Simulation summary

When Sc3P2 (space group Pnma) is calculated with HSE12, the mean density of states in a window of roughly ±0.4 eV centred on E_F is 0.394 states/eV per atom.

We ran optB88-vdW on Mo₂WTiSi₈ (space group P4/mmm, no. 123) and found that its mean density of states in a window of roughly ±0.4 eV centred on E_F is 0.232 states/eV per atom.

When Y2Rh3PdGa4 (space group C222) is calculated with hybrid DFT (HSE06), the mean density of states in a window of roughly ±0.4 eV centred on E_F is 0.446 states/eV per atom.

We ran hybrid DFT (HSE06) on a manganese substitutional on tungsten (Mn_W) (6-fold site) in W₂Hf (space group P6₃/mmc, no. 194) (1 out of 24) and found that its mean density of states in a window of roughly ±0.4 eV centred on E_F is 0.367 states/eV per atom.

When RhZrP (space group Pnma, no. 62) is calculated with hybrid DFT (HSE06), the mean density of states in a window of roughly ±0.4 eV centred on E_F is 0.155 states/eV per atom.

When a neutral tellurium vacancy (V_Te) (5-fold site) in Sc₄AsTe₄ (space group C2/m, no. 12) (supercell size: 27 atoms) is calculated with r2SCAN+SOC, the mean density of states in a window of roughly ±0.4 eV centred on E_F is 0.449 states/eV per atom.

We ran optB88-vdW on an yttrium substitutional on tantalum (Y_Ta) in TaB₂ (space group P3̄m1, no. 164) (1 out of 18) and found that its mean density of states in a window of roughly ±0.4 eV centred on E_F is 0.314 states/eV per atom.

We ran optPBE-vdW on CuTeSe (space group P2₁3, no. 198) and found that its mean density of states in a window of roughly ±0.4 eV centred on E_F is 0.653 states/eV per atom.

When a potassium substitutional on strontium (K_Sr) (14-fold site) in Mg₂Sr₃ (space group P4/mbm, no. 127) (1 out of 24) is calculated with DFT (r2SCAN), the mean density of states in a window of roughly ±0.4 eV centred on E_F is 0.987 states/eV per atom.

When Al₂Rh₄FeMg (space group P4/mmm, no. 123) is calculated with optB88-vdW, the mean density of states in a window of roughly ±0.4 eV centred on E_F is 0.364 states/eV per atom, the spin polarization P close to the Fermi level is -15.63 % and the maximum local spin moment is 3.089 μ_B.

We ran r2SCAN+rVV10 on a neutral interstitial carbon atom (Cᵢ) in Ni₁₀ScLa (space group Pmmm, no. 47) (supercell size: 24 atoms) and found that its mean density of states in a window of roughly ±0.4 eV centred on E_F is 0.867 states/eV per atom, its spin polarization P close to the Fermi level is -40.52 %, its M_tot per cell is 5.77 μ_B and its maximum local spin moment is 0.522 μ_B.

When a neutral Pd vacancy (site 1 of 5) in ZrPd12Bi3 (space group P4/mmm) (32-atom cell) is calculated with DFT-PBEsol, the mean density of states in a window of roughly ±0.4 eV centred on E_F is 0.541 states/eV per atom.

When a neutral interstitial hydrogen atom (Hᵢ) in ZrMg₃ (space group P4/mmm, no. 123) (supercell size: 32 atoms) is calculated with MS2, the mean density of states in a window of roughly ±0.4 eV centred on E_F is 0.539 states/eV per atom.

We ran HISS on Ni₂Pt₃Fe₇ (space group P2/m, no. 10) (remark: doubtful: the cells may be in different spin or electronic states, so their differences needn't come from the stated change) and found that its mean density of states in a window of roughly ±0.4 eV centred on E_F is 0.299 states/eV per atom, its spin polarization P close to the Fermi level is -52.49 % and its maximum local spin moment is 3.417 μ_B.

When a chlorine substitutional on sulfur (Cl_S) (site 1 of 4) in SnW₃S₄Se₄ (space group Pm, no. 6) (1 out of 8) is calculated with HSE06+D3(BJ), the mean density of states in a window of roughly ±0.4 eV centred on E_F is 0.150 states/eV per atom.

We ran r2SCAN+D3(BJ) on a neutral Cu vacancy (11-fold site) in Cu2Te (space group Cmcm) (36-atom cell) and found that its mean density of states in a window of roughly ±0.4 eV centred on E_F is 0.406 states/eV per atom.